First-principles data

CH adlayer on the N-terminated ε-TaN(10-11) surface, slab area 1.12 × 10⁻¹⁴ cm² per cell | RPBE//rev-vdW-DF2 (remark: not checked against measurements; the surface itself rearranges) | mean formation energy per adsorbate at 11.6 per nm², against CH4(g) and H2(g): 2.32 eV
hydroxylated (-111) face of monoclinic-phase HfO2 bearing 2.3 terminal and 2.3 bridging OH groups per square nanometer, Ru atom (in C7H9Ru; bonded to 5 C, and to 3 O and Hf of the surface) of the adsorbed product of the step O-H* + Ru(EtCp)2 → O-Ru(EtCp)* + EtCpH, coverage = 0.76/nm2 | r2SCAN ΔSCF on r2SCAN+rVV10 geometries (remark: its lab check passed, but had no case like this; its calibration, in a metal, may not carry over; the product may have lower forms; less sure for a transition metal in a compound) | Ru 3d5/2 BE (vs. E_vac of the adsorbate-free surface, one-point calibration to experiment): 285.78 eV
methyl-functionalized amorphous SiO2 (model of SiOCH) with 2.8 Si-CH3/nm² and 1.4 OH/nm², reaction C2H3O2* + H2O → AcOH + OH* at a full inhibitor layer of acetic acid (bound by AcOH + OH* → C2H3O2* + H2O; 0.7 per nm²), 1.45 nm² of surface per supercell | r2SCAN+rVV10 (remark: one patch of a glass that a learned potential made; the slab may have a lower form) | length of the new O-Si bond in the product: 1.62 angstrom
Co(CH2CHCH2)(CO)3* dissociation into Co(CH2CHCH2)(CO)2* and CO* on the Co/Si-terminated CoSi(100) surface | r2SCAN+rVV10//rev-vdW-DF2 (remark: the same calculation in rev-vdW-DF2 missed its lab check; the energy of spin polarization is rev-vdW-DF2's; the slab's lower magnetic state isn't used) | ETS − EIS, with the adsorbed reactant as initial state: 0.41 eV
W2C in P-31m, No. 162, hydrogen at an interstitial site, another low-lying site, H displaces C and occupies its site, adjacent to 6 W (host C off the lattice sites), 0.42 Å from the nearest ideal C site | RPBE on rescaled r2SCAN geometries (remark: not checked against measurements) | ZPE-uncorrected site energy measured from the r2SCAN-preferred hydrogen site (coordination of 6 W and 2 C): 0.26 eV
Zr3Al in Pm-3m, No. 221, zirconium self-interstitial | r²SCAN (remark: a host atom left its site as it relaxed) | point-defect relaxation volume from a 216-site supercell calculation: 36.3 Å^3 | d_min(defect–Al): 3.04 angstrom
H3PO4-assisted aqueous reaction of H2O with the ring cluster Si(NH2)2NH(SiH2NH)2 (a model of silicon nitride) that breaks the Si–N bond of Si(NH2)2-NH, associative pathway, 3 additional explicit waters, etchant concentration 1 mol/L | ωB97M-V/SMD//B3LYP-D4 (remark: this method missed its lab check) | electronic energy of the adduct (third intermediate) referenced to the infinitely separated reactants: -115.3 kJ mol⁻¹ | ΔEel(TS4, H transfer) vs. separated reactants: -91.4 kJ mol⁻¹ | electronic energy of the fourth intermediate (an adduct) with respect to the isolated reactants: -114.9 kJ mol⁻¹ | relative electronic energy of the Si–N bond-breaking transition state TS5 (separated reactants as zero): -98.2 kJ mol⁻¹ | product complex (PC) electronic energy relative to infinitely separated reactants: -177.7 kJ mol⁻¹
Ru(0001) with adsorbed H2O | rev-vdW-DF2 (remark: this method missed its lab check) | E_ads (negative if bound): -0.61 eV
ZnO, fluorine incorporated on the oxygen sublattice paired with an oxygen-site vacancy, charge +1, atom: O with 4 Zn at 1.93 to 2.00 Å, 3.1 Å from the defect | r²SCAN | O Bader charge q (ground state): -1.26 e | defect-induced change in the Bader charge on oxygen: 0.01 e
amorphous multicomponent oxide with In, Ga and Zn cations in a mole ratio of 3:1:2, O atom (bonded to 4 In; 3.44 Å from the defect) at interstitial H (charge +1; as a hydroxyl; nearest metals Ga at 2.7 Å, In at 2.8 Å, In at 2.8 Å, In at 2.8 Å and Zn at 2.9 Å) | LAK on r2SCAN geometries (remark: such values missed their lab check; a learned potential made the glass; includes a lasting rearrangement of the glass) | ¹⁷O quadrupolar coupling constant C_Q: 2.45 MHz
cleavage of the MoFCl3–F bond in gas-phase MoF2Cl3 | r2SCAN-D4//ωB97X-D3(BJ) (remark: not checked against measurements) | bond dissociation energy at 0 K: 3.81 eV
amorphous In-Zn oxide (In:Zn = 5:1), In atom (bonded to 5 O at 2.06 to 2.22 Å), defect-free, quenched sample 2 | LAK on r2SCAN geometries (remark: such values missed their lab check, which had only other elements; a learned potential made the glass) | C_Q(¹¹⁵In): 121 MHz
amorphous SiCN:H dielectric whose H atomic fraction is 39% (represented by Si36N22C28H54), reaction Si-H + HCl → Si-Cl + H2 of one molecule with one Si-H bond, at one 1.49 Å bond picked for a low transition state, with the attacked Si bonded to 1 H, 1 N and 2 C, and the leaving H to 1 Si, with the molecule beside it, before it reacts | r2SCAN+rVV10 (remark: the glass is a bond-switching model) | distance between the attacked Si and the leaving H: 1.51 angstrom | Si(attacked)–Cl(molecule) distance: 3.88 angstrom | distance of the transferred hydrogen atom from the molecule's chlorine atom: 1.31 angstrom | H···H separation (leaving atom to transferred atom): 1.51 angstrom
hydrogen transfer from adsorbed BH2OCH(CH2N(CH3)2)(CH3) to the Cu(111) surface leaving adsorbed BHOCH(CH2N(CH3)2)(CH3) | r2SCAN+rVV10//rev-vdW-DF2 (remark: not checked against measurements) | ΔrE for separately adsorbed species: -0.05 eV
TiO2:Al (rutile, 2 Al_Ti + 1 V_O in 12 f.u.), lowest arrangement found, stress-free, space group Pm, the ideal rutile cell's axes a ≤ b, single domain at 0 K and fixed strain | LDA (remark: the same calculation in r2SCAN+rVV10 missed its lab check; a very soft mode makes the permittivity uncertain along one axis; the cell is polar, so this may be a frozen ferroelectric's response; undoped rutile TiO2 comes out much too soft) | smallest principal static dielectric constant εs,min: 58.2 | median eigenvalue of the static permittivity tensor εs: 86.6 | ε_static (largest eigenvalue): 438
an O vacancy with added N near the interface of amorphous HfO2 on amorphous In2O3, 0.0 Å into the amorphous HfO2 from interface 1 | HISS (remark: one site in one model; shallow levels aren't counted; includes a wider rearrangement of the stack) | equilibrium trap charge state with EF at Ev of a-In2O3: 4 e | stable charge q with the Fermi energy at the amorphous In2O3 conduction-band edge: -1 e
reaction in water of the OH⁻ anion with the silicon nitride model compound Si(NH2)2F-N(SiH3)2 to break the Si–N bond, associative pathway, 3 additional explicit waters, etchant concentration 1 mol/L | LC-ωPBE-D3(BJ)/SMD//B3LYP-D4 (remark: this method missed its lab check; the change with temperature is unreliable; probably overstates the barrier, as another protonated group would leave first; ωB97M-V's Si-N barriers are far below those from measured etch rates) | log10 of the Eyring rate constant per bond (s⁻¹) at 80 °C and 1 M etchant: 2.8
GaN, phosphorus hopping between interstitial positions, path: the lowest for long-range travel within one plane, charge +3 | r²SCAN (remark: a rival form or path lies close; not checked against measurements) | energy barrier to migration with the cell volume changed hydrostatically by -1.5%: 1.077 eV | migration barrier Em (ε_biaxial = +2%, (001) plane): 0.541 eV
a-InGaZnO4 at a low density of 5.24 g/cm³, O atom (bonded to 1 Ga and 2 Zn at 1.83 to 2.04 Å), sample 6, generated by quenching, no defect introduced | r2SCAN with semicore states (remark: such values missed their lab check; a learned potential made the glass; the sign means little, as η is near 1) | ¹⁷O quadrupolar coupling constant C_Q: 4.45 MHz
dipolar dissociation (DD) channel e⁻ + InF3(CO) → F⁻ + [InF2(CO)]⁺ + e⁻ (gas phase) | PBE0-D3(BJ)//ωB97X-D3(BJ) (remark: not checked against measurements) | thermochemical onset at 0 K: 9.45 eV
TiN in Fm-3m, No. 225, cleavage on the (100) plane, interlayer spacing 2.12 Å at the cut, mixed Ti/N termination on both faces | r²SCAN | surface broken bond density Db: 22.3 per nm² | longitudinal modulus along the plane normal: 629 GPa
4H-SiC(0001), with one H on each top Si atom, N atom (in N2, which has no bond to the surface; bonded to N; accepting an H bond from O; one of 2 alike) of reacted N2O (split into N2 (with no bond to the surface) and OH (with H from the slab, on Si)), coverage 1.02 per nm² | r2SCAN+rVV10 (remark: other products may be lower) | interatomic distance between bonded N atoms: 1.09 angstrom | r(H···A) as hydrogen-bond acceptor from O–H: 2.22 angstrom | height above the topmost non-hydrogen atom of the adsorbate-free surface: 3.9 angstrom
CCHCH2CHCCH2CH2CO* + O* → CCHCH2CHCCHCH2CO* + OH* on Ir(111) | harmonic transition-state theory on RPBE//rev-vdW-DF2 | log10 of the forward rate constant in s⁻¹ at 200 °C, per site at unit coverages: -0.5 | log10 of the forward rate constant in s⁻¹ at 300 °C, per site at unit coverages: 1.9 | log10 of the forward rate constant in s⁻¹ at 400 °C, per site at unit coverages: 3.6 | log10 kb (s⁻¹ per site, unit coverages) at 300 °C: 3.5
acid-base equilibrium [GeF2(OH)3]⁻ + H2O ⇌ H⁺ + [GeF2(OH)4]²⁻ in water | PBE0-D3(BJ)/SMD//B3LYP-D4 with 12 explicit outer waters (remark: the same calculation in ωB97M-V/SMD missed its lab check; the method's mean absolute error on like measurements is 2.2 log units) | dissociation constant (pKa, 25 °C): 10.3